Computed values

Formula, Case, Functional, Remark, Result
AsH3 adsorbed on GaN(0001) with OH on 3/4 of the top Ga atoms and H2O on the remaining 1/4, "molecular adsorption, coverage 0.95 nm⁻²", rev-vdW-DF2//r2SCAN+rVV10, "not checked against measurements; the slab has an unscreened polarization field; the surface is metastable, as it has a lower form", adsorption energy (negative if bound) -0.18 eV
"CO2 adsorbed on Ge(100)-(2×1), with one OH and one H on each dimer, and every OH on the same side of the row", "coverage 0.78 per nm², intact", ωB97M-V//r2SCAN+rVV10, not checked against measurements, adsorption energy (negative if bound) -0.33 eV
atomic Zn adsorbed on Rh(111) precovered with 15.9 Zn per nm², 1.57 nm² cell, optB88-vdW//rev-vdW-DF2, the same calculation in rev-vdW-DF2 missed its lab check on clean surfaces, adsorption energy (negative if bound) -0.42 eV
SiH4 adsorbed on Si-terminated tetragonal MoSi2(112) precovered with 5.6 I per nm², 1.24 nm² cell, rev-vdW-DF2, this method missed its lab check on clean surfaces; the surface itself rearranges; the search may have missed a lower arrangement of the layer, adsorption energy (negative if bound) -0.22 eV; change in adsorption energy from the clean surface (positive if weaker) 0.00 eV
MoO2(acac)2 adsorbed on Mo(110) precovered with 9.1 CO per nm², "1.75 nm² cell, acac: acetylacetonate", RPBE//rev-vdW-DF2, the same calculation in rev-vdW-DF2 missed its lab check on clean surfaces, adsorption energy (negative if bound) 0.44 eV
O3 on CH2CHCH2/Ru(0001) at a precoverage of 2.9 CH2CHCH2/nm², in-plane cell area 1.02 nm², optB88-vdW//rev-vdW-DF2, "the same calculation in rev-vdW-DF2 missed its lab check on clean surfaces; a stray imaginary mode, so a lower structure may lie near; an adsorbed state may be short-lived; it may split as it lands", adsorption energy (negative if bound) -3.78 eV
Mo(CO)6 adsorbed on freestanding monolayer h-BN, "molecular adsorption, coverage 0.74 nm⁻²", RPBE-D3//r2SCAN+rVV10, not checked against measurements, adsorption energy (negative if bound) -0.35 eV
SiH3Cl adsorbed on Si-terminated TaSi2(10-12) precovered with 7.9 CH3O per nm², 1.53 nm² cell, optB88-vdW//rev-vdW-DF2, the same calculation in rev-vdW-DF2 missed its lab check on clean surfaces; the surface itself rearranges; an adsorbed state may be short-lived; it may split as it lands; the layer has a lower arrangement that the search missed; the search may have missed a lower arrangement of the layer; may include a further rebuilding of the surface, adsorption energy (negative if bound) -0.31 eV; change in adsorption energy from the clean surface (positive if weaker) 0.49 eV
CoCp2 adsorbed on Al/Co-terminated CoAl(110), -, RPBE//rev-vdW-DF2, the same calculation in rev-vdW-DF2 missed its lab check; the program warned about an electronic state, adsorption energy (negative if bound) 0.12 eV
CH3OH adsorbed on Ir(211) precovered with 1.6 (EtCp) per nm², 1.82 nm² cell, r2SCAN+rVV10//rev-vdW-DF2, the same calculation in rev-vdW-DF2 missed its lab check on clean surfaces, adsorption energy (negative if bound) -0.94 eV
HfCp(NMe2)3 adsorbed on bare In0.5Ga0.5As(110), "molecular adsorption, coverage 0.51 nm⁻²", HSE06-D3//r2SCAN+rVV10, the same calculation in r2SCAN+rVV10 missed its lab check; the alloy is an ordered stand-in, adsorption energy (negative if bound) -1.69 eV
ZnEt2 adsorbed on amorphous Ta2O5 with 4.7 OH per nm², "molecular adsorption, coverage 0.79 nm⁻²", rev-vdW-DF2//r2SCAN+rVV10, "not checked against measurements; one small patch, and a learned potential made the glass; the surface is metastable, as it has a lower form", adsorption energy (negative if bound) -0.69 eV